DFT results

r2SCAN+rVV10 predicts that P-3m1 MgCl2(0001) on R-3m GeSb2Te4(0001) has a work of interfacial separation of 0.175 J m⁻², a shortest interatomic distance across the interface of 3.72 Å and an interfacial dipole of -0.0336 eV.
r2SCAN+rVV10 predicts that the fcc Cu (111)/hexagonal YCu5 (0001) interface has a work of interfacial separation of 3.44 J m⁻², a shortest interatomic distance across the interface of 2.47 Å and a contact potential difference Φ(film) − Φ(substrate) of 0.336 eV.